First-principles data

half-Heusler PdScSb (F4̄3m) by mBJ → theoretical Eg^dir 1.104 eV
KNa2P (Pmmn), +1.5% biaxial strain in the (001) plane, other dimensions held by HSE06 → theoretical Eg^dir 0.817 eV, total energy per atom referenced to zero strain 1.860 meV atom⁻¹, average in-plane stress (σxx + σyy)/2 (tensile > 0) 0.684 GPa
W₂InCsO₈ (P3̄m1), -2% (101̄0) biaxial strain by HSE06 → theoretical Eg^dir 6.298 eV
InHI (Immm) by HSE06 → theoretical Eg^dir 2.119 eV
CdZn5Te6 (P3m1) by WC → theoretical Eg^dir 0.795 eV
ordered SrSe₀.₅Te₀.₅ (P4/mmm) by r²SCAN50 → theoretical Eg^dir 4.962 eV
TiZnN₂ (I4̄2d), +3% (001) biaxial strain by r²SCAN → theoretical Eg^dir 2.787 eV
RbNaIn2Br4 (P2/m) by DD-PBE0 → theoretical Eg^dir 3.820 eV
SrGeF (R3̄m) by HSE06 → theoretical Eg^dir 1.119 eV
RhAgRb₂H₆ (P3̄m1), (0001) in-plane biaxial strain of -4.5%, no out-of-plane cell relaxation by LDA → theoretical Eg^dir 2.117 eV
HgMg₅S₂Se₂Te₂ (P1) by HSE06 → theoretical Eg^dir 2.279 eV
Cs₄OCl₂ (I4/mmm) by HSE06 → theoretical Eg^dir 1.673 eV
CsIF₆ (R3̄), +1% (101̄0) biaxial strain by evGW0@r²SCAN → theoretical Eg^dir 7.422 eV
MoSTe (R3m), +2% (0001) biaxial strain by HSE06+D3(BJ) → theoretical Eg^dir 1.649 eV
Ga₃P₂As (I4̄m2), -3% (001) biaxial strain by HSE06 → theoretical Eg^dir 2.373 eV, total energy per atom referenced to zero strain 18.50 meV atom⁻¹, average in-plane stress (σxx + σyy)/2 (tensile > 0) -4.501 GPa
In₄SnS₇ (P3̄m1) by HSE06 → theoretical Eg^dir 1.691 eV